Calculated properties

TiNbH4 (P4/mmm)
functional: r2SCAN
crystal density: 5.35 g cm⁻³
energy above the lowest-energy combination of other phases: 2 meV/atom
atomization energy per atom: 3.82 eV/atom
density of states at the Fermi level: 0.35 per eV per atom

Sr2OI2 (Ibam)
functional: r²SCAN+rVV10
crystal density: 4.73 g cm⁻³
energy above the lowest-energy combination of other phases: -9 meV/atom
atomization energy per atom: 4.35 eV/atom